r²SCAN run on La2MgRh4Ge3 (P-4m2), (001) facet, slab: large finished: adsorption energy of S by r2SCAN = -2.757 eV
r²SCAN run on Ti5AlPb2 (I4/mcm), (110) surface finished: adsorption energy of S by r2SCAN = -3.98 eV